MACE-MPA-0 (machine-learned potential) gives MnNi5 (space group No. 65) an E_f of -0.07 eV per atom.
SevenNet-0 (machine-learned potential) gives Hf4BP3 (space group No. 221) an E_f of -1.11 eV per atom.
PET-OMat-S (machine-learned potential) predicts that NbGa (space group Pnma) has an E_f of -0.29 eV per atom.
rSCAN gives B8 BeTe an E_f of 0.10 eV per atom.
PET-MAD-S 1.6 (machine-learned potential) predicts that SnGe6S2Se5 (space group No. 12) has an E_f of -0.18 eV per atom.
DFT-r2SCAN predicts that Ni2VSi (space group No. 26) has an E_f of -0.27 eV per atom.
DFT-PBEsol gives PtAuAs2 (space group No. 164) an E_f of -0.10 eV per atom.
PET-OMAD-S (machine-learned potential) predicts that Zn8S6TeSe (space group Pm) has an E_f of -0.72 eV per atom.
DFT-PBEsol predicts that Y2Sc2InN5 (space group No. 5) has an E_f of -1.52 eV per atom.
LAK predicts that In5AlP4Sb2 (space group No. 25) (remark: doubtful: it includes the strain energy of another functional's geometry) has an E_f of -0.37 eV per atom.
SevenNet-l3i5 (machine-learned potential) predicts that HfAl4C5 (space group No. 166) has an E_f of 0.30 eV per atom.
RPA@PBEsol predicts that MnZn (space group No. 123) (remark: doubtful: it includes the strain energy of another functional's geometry) has an E_f of -0.02 eV per atom.
BEEF-vdW predicts that Nb2CO2 (space group No. 166) (remark: doubtful: it includes the strain energy of another functional's geometry) has an E_f of -1.67 eV per atom.
LAK gives AuSbO2 (space group No. 194) (remark: doubtful: it includes the strain energy of another functional's geometry) an E_f of -0.74 eV per atom.
DFT-r2SCAN gives CaCoCuSi2 (space group I-4m2) (remark: doubtful: a missing or small moment may come from starting with too little spin, or none) an E_f of -0.42 eV per atom.
SevenNet-0 (machine-learned potential) predicts that Cu7Cd (space group No. 225) has an E_f of 0.09 eV per atom.
DFT-r2SCAN predicts that Ba9Te2SeC9 (space group No. 189) has an E_f of -0.69 eV per atom.
In experiments on TiNi3 (P63/mmc), the formation enthalpy is -140.16 kJ/mol (298 K). DFT (LDA) predicts that D022-TiNi3 has an E_f of -0.47 eV per atom.
SOGGA11 predicts that U2NiAgSn2 (space group No. 187) (remark: doubtful) has an E_f of 0.15 eV per atom.
PET-OMat-S (machine-learned potential) gives Sc3InAlN5 (space group No. 160) an E_f of -1.31 eV per atom.
DFT-HSE06 gives Hf2TiMo9 (space group Immm) an E_f of -0.04 eV per atom.
DFT (LDA) predicts that Hf6N6TeS2 (space group P-31m) (remark: doubtful: it includes the strain energy of another functional's geometry) has an E_f of -1.93 eV per atom.
DFT-r2SCAN predicts that Ti5Co6Cu (space group Immm) has an E_f of -0.25 eV per atom.
DFT-r2SCAN gives SrLaO4 (space group No. 12) (ordered C2/m structure with 54% unlike-atom pairs) an E_f of -2.49 eV per atom.